compound; symmetry; system; functional; remark; result
LaAsS; Pnma, orthorhombic; -; mBEEF; doubtful; optical extinction coefficient at a wavelength of 589 nm 1.784
Au2CdGeS4; Pmn21; -; r²SCAN; doubtful; optical extinction coefficient at a wavelength of 589 nm 0.247
TiSe5; Cmcm, orthorhombic; under biaxial strain of -1.2% in the (010) plane; r²SCAN+D3(BJ); doubtful; optical extinction coefficient at a wavelength of 589 nm 2.702
CoB; Pnma; +1.5% biaxial strain in the (100) plane; r²SCAN; doubtful: two programs disagree under PBEsol; "optical extinction coefficient at a wavelength of 589 nm 3.783; optical extinction coefficient at a wavelength of 193 nm 1.838"
Sr2Ca2AsBiO; I4mm, tetragonal; under biaxial strain of +1.5% in the (110) plane; GGA-PBEsol; doubtful; optical extinction coefficient at a wavelength of 589 nm 0.929
Mo2FeB2; P4/mbm; +2.4% biaxial strain in the (110) plane; GGA-PBEsol; doubtful: two programs disagree under PBEsol; "optical extinction coefficient at a wavelength of 589 nm 3.769; optical extinction coefficient at a wavelength of 193 nm 2.636"
cinnabar CdTe; P3121; -; GGA-PBEsol; doubtful; optical extinction coefficient at a wavelength of 589 nm 0.499
lead monosulfide; Cmcm, orthorhombic; under an applied pressure of 2 GPa; rev-vdW-DF2; doubtful; optical extinction coefficient at a wavelength of 589 nm 1.350
W3MoO12; I4mm; +2.4% uniaxial strain along [100], other dimensions held; r²SCAN; doubtful; optical extinction coefficient at a wavelength of 589 nm 0.517
moly disulfide; P-6m2, hexagonal; -; rev-vdW-DF2; doubtful; optical extinction coefficient at a wavelength of 589 nm 0.649
CdLi4N2; C2/m, monoclinic; under biaxial strain of -2.4% in the (0001) plane; GGA-PBEsol; doubtful; optical extinction coefficient at a wavelength of 589 nm 0.735
Pb3CdSe4; Amm2; -; rev-vdW-DF2; doubtful; optical extinction coefficient at a wavelength of 589 nm 2.219